transition-state theory on optB88-vdW//r²SCAN+rVV10 gives the reaction O-H* + HfCl4 → O-HfCl3* + HCl at a full inhibitor layer of trimethoxy(phenyl)silane (bound by SiPh(OMe)3 + H* → SiC8H11O2* + CH4O; 2.1 per nm²), less one molecule per cell, on amorphous SiO2 with 4.1 OH per nm² (1.45 nm² cell, gas at 10 Pa) (remark: not checked against measurements; one patch of a glass that a learned potential made; the reference layer relaxed to a lower form; the slab has a lower form; with estimated vibrations) an Arrhenius activation energy Ea with the adsorbed state as initial state, T = 250 °C of 0.67 eV, a log10 of the surface reaction rate constant relative to the adsorbed state, k in s⁻¹, T = 250 °C of 6.7, a log kb (base 10, backward reaction, s⁻¹) at 250 °C of 10.5, an Arrhenius activation energy for desorption of the gaseous product at 250 °C of 0.35 eV, a decadic logarithm of the rate constant for release of the gaseous product from the surface in s⁻¹ at 250 °C of 12.3 and a log10 of the reaction probability at 250 °C of 0.0.